Calculated properties

According to r2SCAN+U+rVV10, KNaWCl6 (space group P-31c) has a hole mass (in the ab plane) of 3.7 m_e and a hole mass (along c) of 6.5 m_e.

At the r2SCAN meta-GGA level, orthorhombic TlBa2LaCu2O7 (space group Pmm2) shows a hole mass (along c) of 0.39 m_e and a hole mass (along a) of 0.40 m_e.

According to r2SCAN meta-GGA, monoclinic Ba3TiTa4O15 (space group Pc) has a hole mass (along a) of 1.1 m_e and a hole mass (along c) of 36 m_e.

At the r2SCAN+U level, rhombohedral Ba3V(BO3)3 (space group R-3) shows a hole mass (along c) of 24 m_e.

According to r2SCAN meta-GGA, orthorhombic RbNaSnF6 (space group Pbcn) has a hole mass (along c) of 21 m_e and a hole mass (along a) of 41 m_e.

According to r2SCAN+rVV10, rhombohedral palladium dioxide (space group R-3m) has a hole mass (in the ab plane) of 3.4 m_e and a hole mass (along c) of 12 m_e.

At the r2SCAN meta-GGA level, monoclinic KLiTiS3 (space group C2/c) shows a hole mass (at 8° from the normal to the ab plane) of 0.44 m_e, a hole mass (at 8° from a) of 0.64 m_e and a hole mass (along b) of 1.9 m_e.

According to r2SCAN+rVV10, trigonal YInSnCl6 (space group P312) has a hole mass (in the ab plane) of 1.2 m_e and a hole mass (along c) of 3.2 m_e.